{"formula": "Si5GeP6", "case": "isolated sheet", "xc": "PBEsol+D3", "remark": "doubtful: the result may have an error that comes from the set-up or the analysis", "electron affinity χ [eV]": 3.91}
{"formula": "thallium bismuth sulfide(11-20) surface", "sg": "R-3m", "case": "d_slab = 8.2 Å", "xc": "DFT (PBEsol)", "electron affinity χ [eV]": 3.38}
{"formula": "germanium(001) surface", "case": "H-passivated thin film, t = 8.5 Å", "xc": "DFT (PBEsol)", "electron affinity χ [eV]": 3.60}
{"formula": "Tl3AsSe2S(010) surface", "sg": "Cm", "case": "d_slab = 9.6 Å", "xc": "DFT (PBE)", "electron affinity χ [eV]": 3.29}